DFT results

monoclinic EuAl₂Cl₈ (P2/c, monoclinic) was studied in r2SCAN+rVV10, where its net magnetization equals 0.64 μB per atom.
tetragonal Ca₄As₂S (I-42d, tetragonal) was studied in r²SCAN, where its mean Bader charge on calcium atoms equals 1.42 e, its mean Bader charge on arsenic atoms equals -2.05 e and its mean Bader charge on sulfur atoms equals -1.59 e.
Within r²SCAN, monoclinic Na₃Ca₂PdO₆ (C2/m, monoclinic) is found to have a magnetization of 0.078 T and a spin polarization at E_F of -99 %.
orthorhombic SrPtCuAl₅ (Imm2, orthorhombic) was studied in r²SCAN, where its ⟨ε_2^inter⟩ (800–2500 nm) equals 29.